Computed values

* Tl6SiGeF14 in Cmmm, No. 65: PBE calculated smallest direct gap 3.520 eV
* AgCu2Sn in Pmm2: PET-OMat-S (machine-learned potential) volume 16 Å³ per atom
* NbMoS2Se2 in P3m1: vdW-DF-cx (remark: doubtful: it includes the strain energy of another functional's geometry) energy of formation -1.0 eV per atom
* Pd13Mn4La6 in Im-3m, No. 229: PBE lattice constant a 9.821 Å
* potassium chromium trifluoride in C2/m, No. 12, -0.8% biaxial strain in the (001) plane: PBE calculated band gap 0.3 eV
* TiHfPb2O6 in I4mm, No. 107: PBE calculated smallest direct gap 2.623 eV
* gupeiite (triiron silicide), on the lattice of Fe3Al: PBEsol net moment 1.3 μB per atom [experimental value: unstrained Fe3Si (D0_3, Fm-3m): saturation moment per atom 1.27 μB (6.5 K, bulk, prepared at 800 C)]
* NiRuV2Si2 in R3m, No. 160: PET-OMat-S (machine-learned potential) elastic constant C44 59.23 GPa, Poisson's ratio (Hill average) 0.332, longitudinal speed of sound in a polycrystal 6.356 km/s, transverse speed of sound in a polycrystal 3.189 km/s, elastic Debye temperature 435.6 K
* Zn2CdMgS4 in P3m1, No. 156, +0.5% biaxial strain in the (0001) plane: MACE-MPA-0 (machine-learned potential) energy relative to the unstrained cell 0.373 meV/atom, mean in-plane stress, positive in tension 0.530 GPa
* layered perovskite Sr2MoO4 in I4/mmm, -1.2% uniaxial strain along [100]: PBEsol volume 14 Å³ per atom
* Sn3MgO4 in Cm, No. 8, at 5 GPa: PBEsol volume 15 Å³ per atom
* WSSe, sheet, +3% uniaxial strain in its plane, at right angles to a shortest lattice vector, other dimensions held: GFN1-xTB (tight binding) energy relative to the unstrained cell 8.884 meV/atom, uniaxial stress, positive in tension 3.006 N/m